Calculated properties

Q: What does GGA-PBEsol give for ordered InTe0.5S0.5 [Fmmm] (under 4 GPa)?
A: The lattice constant a is 6.855 Å, the lattice constant b is 10.67 Å, the lattice constant c is 10.78 Å, the density is 6.558 g/cm³ and the mean distance to the nearest neighbour is 2.761 Å.

Q: What does PBE+D3(BJ) give for W4SeS7 [Cm] (-1.2% biaxial strain in the (100) plane)?
A: The lattice constant a is 25.14 Å, the lattice constant b is 3.130 Å, the lattice constant c is 5.419 Å, the density is 8.283 g/cm³, the mean distance to the nearest neighbour is 2.410 Å and the shortest distance from W to its first shell of neighbours is 2.395 Å.